Computed values

Task: estimate the DFT-r2SCAN result for tetragonal Li2AgSn2 (space group I4_1/amd).
Answer: interband contribution to ε2 at 3 eV 18 and interband contribution to ε2 at 5 eV 5.1

Task: estimate the r²SCAN+rVV10 result for tetragonal Y3Te2Se (space group I4/mmm).
Answer: electronic density of states N(EF) with SO coupling 0.51 per eV per atom

Q: What does DFT-HSE06 give for monoclinic Ba2GaBiO (space group P2_1/m)?
A: The theoretical energy gap is 0.41 eV.

Task: estimate the DFT-r2SCAN result for orthorhombic LaCu5In7 (space group Imm2).
Answer: n(La 5d) per atom summed over filled states 2.6, centroid of the occupied La 5d PDOS (EF = 0) -2.49 eV, n(La 4f) per atom summed over filled states 0.2, centroid of the occupied La 4f PDOS (EF = 0) -1.56 eV, n(Cu 3d) per atom summed over filled states 9.7 and centroid of the occupied Cu 3d PDOS (EF = 0) -3.32 eV

Task: estimate the r²SCAN + spin-orbit coupling result for MgSiP2 (space group Pna21).
Answer: magnitude of the valence-band spin splitting 0.00 meV, valence-band spin-splitting strength αv 0.06 eV Å and conduction-band spin splitting 0.00 meV

Q: What does DFT-r2SCAN give for orthorhombic NbRh6In5 (space group Cmmm)?
A: The optical dielectric constant (real part, 633 nm) is 7.6 and the ε2 at 633 nm is 27.

Task: estimate the r²SCAN+rVV10 result for triclinic C9H12N2O7S (space group P-1).
Answer: mean atoms-in-molecules (AIM) charge on C 0.43 e, mean atoms-in-molecules (AIM) charge on H 0.37 e, mean atoms-in-molecules (AIM) charge on O -1.31 e, mean atoms-in-molecules (AIM) charge on N -1.25 e and mean atoms-in-molecules (AIM) charge on S 3.39 e

Task: estimate the DFT-r2SCAN result for monoclinic MnNi2Zn2 (space group C2/m).
Answer: logarithmic volume derivative of the magnetic moment 0.53 and bulk modulus (K) 146 GPa

Task: estimate the r²SCAN+U result for monoclinic RbMnF4·H2O (space group C2/c).
Answer: nearest-neighbour O–H distance 0.97 angstrom, nearest-neighbour H–F distance 1.72 angstrom, nearest-neighbour Mn–F distance 1.81 angstrom and nearest-neighbour Rb–F distance 2.76 angstrom

Q: What does r²SCAN+rVV10 give for hexagonal titanium disulphide (TiS2) (space group P6_3/mmc)?
A: The Vzz at the Ti nucleus is -1.66 ×10²¹ V/m², the Ti quadrupolar asymmetry parameter ηQ is 0.00, the Ti NQCC (absolute value) is 9.89 MHz, the maximum titanium nuclear quadrupole resonance (NQR) frequency is 2.12 MHz, the Vzz at the S nucleus is -1.28 ×10²¹ V/m² and the S quadrupolar asymmetry parameter ηQ is 0.00.

Q: What does DFT-r2SCAN give for tetragonal MoPd12Au3 (space group P4/mmm)?
A: The net magnetization is 0.03 μB/atom.

Task: estimate the DFT-r2SCAN result for orthorhombic BaMg7Ag5 (space group Imm2).
Answer: ρλ product along the least favorable axis 17.5 ×10⁻¹⁶ Ω m²

Q: What does r²SCAN+rVV10 give for rhombohedral FrRuCl6 (space group R-3m)?
A: The E_above_hull is 8 meV atom⁻¹, the crystallographic density Dx is 3.74 g/cm^3 and the formation energy E_f calculated with spin–orbit coupling (SOC) is -1.159 eV per atom.

Q: What does DFT-HSE06 give for trigonal Ba3YTi2O9 (space group P-3m1)?
A: The theoretical energy gap is 0.00 eV.

Task: estimate the DFT-r2SCAN result for trigonal TlHgIrF6 (space group P-31c).
Answer: electron effective mass 1.90 m0

Task: estimate the r²SCAN+rVV10 shifted to the HSE06 gap result for NaCaInBr4 (space group Imma).
Answer: static index of refraction (electronic only) 1.89, high-frequency dielectric constant 3.56, optical constant n at 589 nm 1.96, optical birefringence (λ → ∞) 0.013, optical birefringence at 589 nm 0.018 and Abbe's number 17